Calculated properties

tetragonal intermetallic LaGa3Al(100) surface in I4mm, #107 (t_film = 6.7 Å) was studied in r²SCAN+SOC (remark: doubtful: it includes the strain energy of another functional's geometry), where its surface energy per unit area equals 0.73 J/m^2. Within DFT (LDA), P_As in a sheet of SnAsTe3 (1-in-7 replacement) (remark: doubtful: the cells may differ in a second way, such as a distortion that only some of them made, so their differences needn't come from the stated change) is found to have an electron work function of 5.18 eV. Within DFT-PBEsol, orthorhombic potassium tin bromide KSnBr3(100) surface in Cmcm, #63 (t_film = 6.4 Å) is found to have an average nearest-neighbor distance ⟨d_NN⟩ of 2.937 Å, a film thickness (nucleus to nucleus) of 5.967 Å and a separation of the closest pair of atoms of 2.738 Å. Within DFT-r2SCAN, a neutral C vacancy (site 4 of 4) in Si8C7Ge in Amm2 (32-atom cell) is found to have a calculated energy gap between occupied and unoccupied states of 0.000 eV. Mn2CuAs2O8 in P-1 was studied in HSE12, where its net magnetic moment μ equals 0.85 Bohr magnetons per atom. Y substituting for Ca in Ca2SiS4 in Fddd (1 in 8) was studied in r²SCAN+D3(BJ)-ATM (remark: doubtful: it includes the strain energy of another functional's geometry), where its ΔE_sub equals 1.10 eV. Mo_Al in L12 TiAl3 (1-in-24 replacement) was studied in rMS-RPBEl, where its near-Fermi-level density of states (DOS, window half-width ≈ 0.4 eV) equals 0.487 states/eV per atom. Within DFT-r2SCAN, tetragonal Y4Sb3Bi in I4/mmm, #139 (remark: doubtful: the average over energy may be far from the value at the Fermi level itself, and can even change the other way) is found to have a near-Fermi-level density of states (DOS, window half-width ≈ 0.4 eV) of 0.122 states/eV per atom. Within rev-vdW-DF2, NbMo3S7Se in Pm (remark: doubtful) is found to have a near-Fermi-level density of states (DOS, window half-width ≈ 0.4 eV) of 0.271 states/eV per atom. Within DFT-PBEsol, Zn_As in rock salt UAs (1-in-16 replacement) (remark: doubtful) is found to have a total spin magnetic moment of the cell of 35.39 Bohr magnetons. Within PBEsol+DMFT, hexagonal cesium nickel bromide CsNiBr3 in P63/mmc, #194 is found to have a max. long-lived d moment (PM state) of 1.877 Bohr magnetons and a largest unscreened (instantaneous) d-shell local moment of 1.910 Bohr magnetons. A substitutional vanadium atom in trigonal Ge in P-3m1, #164 (1-in-36 replacement) was studied in DFT-r2SCAN, where its a-axis length equals 4.001 Å, its cell length c equals 6.620 Å, its mean distance between the dopant and its 4 nearest neighbours equals 2.482 Å and its relative change in mean atomic volume equals 0.675 %.